Compound & Space group & System & Method & Remark & Weakest principal phosphorus-31 hyperfine coupling [MHz] & Middle principal phosphorus-31 HFC value by magnitude [MHz] & Largest-magnitude eigenvalue of A(³¹P) [MHz] \\
\hline
3C-gallium monophosphide & - & (V$_{\mathrm{P}}$ + V$_{\mathrm{Ga}}$) complex, charge -1, spin 1/2, about Cs symmetry, nucleus: P with 4 Ga at 2.33 to 2.38 Å, 2.33 Å from the atom with the most spin, mean of 2 alike & DFT-HSE06 & this charge is never the stable one; the isotropic part lacks core polarization & 15.5 & 17.7 & 44.4 \\
zinc-blende indium monophosphide & F$\bar{4}$3m & P$_{\mathrm{i}}$, charge 0, spin 1/2, about Cs symmetry, nucleus: P with 4 In at 2.53 to 2.56 Å, 4.93 Å from the atom with the most spin, mean of 2 alike & DFT-HSE06 & the isotropic part lacks core polarization & 55.4 & 55.7 & 83.2 \\
4H-SiC & P63mc & P on Si's site next to interstitial H, 4H polytype, charge +1, spin 1/2, on the hexagonal site of Si, about C3v symmetry, nucleus: P with 1 H at 1.75 Å and 3 C at 1.77 Å, part of the defect and with the most spin & DFT-HSE06 & this charge is never the stable one; the isotropic part lacks core polarization & 246 & 246 & 834 \\
beta-trisilicon tetranitride & P6$_3$/m & (V$_{\mathrm{N}}$ + P$_{\mathrm{Si}}$) complex, charge +1, spin 1/2, on the N site with 3 Si at a mean 1.74 Å, about C1 symmetry, nucleus: P with 3 N at 1.68 Å, part of the defect and with the most spin & DFT-HSE06 & this charge is never the stable one; the isotropic part lacks core polarization & 1556 & 1560 & 1896 \\